Calculations on the gas-phase dissociative electron attachment e⁻ + SnMe3(OAc) → SnMe3⁻ + OAc with B2GP-PLYP-D3(BJ)//ωB97X-D3(BJ) (remark: not checked against measurements) yield a thermochemical threshold energy at 0 K of 2.59 eV.

With CCSD(T)//ωB97X-D3(BJ), we obtain for the gas-phase dissociative electron attachment e⁻ + InMe(iBu) → In(iBu) + CH3⁻ (remark: not checked against measurements) a thermochemical threshold energy at 0 K of 1.04 eV.

Calculations on the Cu⁻ + PH₃ channel in DEA to Cu(PH₃) in the gas phase with B2GP-PLYP-D3(BJ)//ωB97X-D3(BJ) (remark: not checked against measurements) yield a thermochemical threshold energy at 0 K of -0.57 eV.

With r²SCAN-D4//ωB97X-D3(BJ), we obtain for the gas-phase dissociative ionization e⁻ + InCl2(NEtMe) → InCl2⁺ + NEtMe + 2 e⁻ (remark: not checked against measurements) a thermochemical threshold energy at 0 K of 10.33 eV.